Computed values

* α-cristobalite SiO2(101) with a single-silanol density of 4.9 nm⁻², band of the O-H stretch of OH bonded to Hf (the 3rd highest in wavenumber of 3 such; one mode per cell) at the reacting site before the step Hf-O-H* + ZnEt2 → Hf-O-ZnEt* + C2H6 (earlier: HfCl4 binds at O-H and loses Cl as HCl, then H2O replaces the grafted group's Cl with OH, releasing HCl (three times)), A_cell = 1.6 nm²: PBEsol (remark: not checked against measurements; rough, from few k-points) total in-plane IR intensity per cell (both components added) 51 km/mol